DFT results

monoclinic Ni1 Pt3 Si4 (Pm) | GGA-PBEsol | bulk modulus B0 194 GPa
Li8Hf3TiN8 (P-1) | r²SCAN | volume per atom 9.7 Å3/atom
orthorhombic Al2 P2 S1 Zn1 (Cmc2₁) | HSEsol | volume per atom 19.9 Å3/atom
orthorhombic Mg1 N2 Ti1 (Fdd2), (101) surface plane | r²SCAN | surface formation energy 1.19 J/m²